Q: What does PET-OMAD-S (machine-learned potential) give for the (0 0 1) Pb2CdS3 surface (Cmcm, no. 63) (slab thickness = 5.8 Å)?
A: The surface energy is 0.16 J m-2.

Q: What does DFT (PBEsol) give for the (0 0 1) SrRuPb2O6 surface (P2_1/c, no. 14) (slab thickness = 8.3 Å)?
A: The surface energy is 0.63 J m-2.

Q: What does HSEsol+SOC give for the (11-20) Ba2AuP surface (R-3m, no. 166) (slab thickness = 18.5 Å) (remark: doubtful: it includes the strain energy of another functional's geometry)?
A: The surface energy is 0.61 J m-2.

Task: estimate the hybrid DFT (HSE06) result for the (1 1 1) YbAl3 surface (Pm-3m, no. 221) (slab thickness = 9.7 Å) (remark: doubtful: it includes the strain energy of another functional's geometry).
Answer: surface energy 1.22 J m-2

Q: What does DFT (PBEsol) give for the (1 0 0) TaNb3C2 surface (Pmn2_1, no. 31) (slab thickness = 9.2 Å)?
A: The surface energy is 3.47 J m-2.

Task: estimate the DFT (PBEsol) result for the (1 0 0) TaNb2Mo5 surface (I4/mmm, no. 139) (slab thickness = 6.7 Å).
Answer: surface energy 3.08 J m-2

Task: estimate the HISS result for the (0 1 0) MgCu2SiSe3Te surface (Cm, no. 8) (slab thickness = 4.1 Å) (remark: doubtful: it includes the strain energy of another functional's geometry).
Answer: surface energy 0.43 J m-2

Q: What does DFT (PBEsol) give for the (11-20) Y2SnC surface (P6_3/mmc, no. 194) (slab thickness = 5.4 Å)?
A: The surface energy is 1.33 J m-2.

Q: What does DFT (r2SCAN) give for the (1 1 0) Nb2Rh2InSb surface (I-42d, no. 122) (slab thickness = 8.7 Å)?
A: The surface energy is 1.98 J m-2.

Task: estimate the hybrid DFT (HSE06) result for the (001) surface of SmScSi (I4/mmm) (7.8 Å film) (remark: doubtful: it includes the strain energy of another functional's geometry).
Answer: surface energy 0.35 J m-2

Q: What does DFT (PBEsol) give for the (1 1 0) YZrN2 surface (P4/mmm, no. 123) (slab thickness = 4.7 Å)?
A: The surface energy is 1.36 J m-2.

Task: estimate the hybrid DFT (HSE06) result for the (1 0 0) KNa2VO4 surface (I-42m, no. 121) (slab thickness = 5.7 Å).
Answer: surface energy 0.41 J m-2